Computed values

Task: estimate the RPBE at r²SCAN's lattice result for the F–La complex (F(O)–La(Hf)) in hafnon (HfSiO4) (q = 0, point group Cs).
Answer: F-Si bond distance at the defect site 1.651 Å